Simulation summary

r2SCAN predicts that CaScO(BO3) in No. 62 has a r.m.s. amplitude of vibration of calcium parallel to the a axis at 298 K of 0.071 Å, an RMS atomic displacement (Ca, b axis, 298 K) of 0.076 Å, a root-mean-square displacement of calcium along the c axis at 298 K of 0.086 Å, a r.m.s. amplitude of vibration of scandium parallel to the a axis at 298 K of 0.069 Å, an RMS atomic displacement (Sc, b axis, 298 K) of 0.069 Å and a root-mean-square displacement of scandium along the c axis at 298 K of 0.091 Å.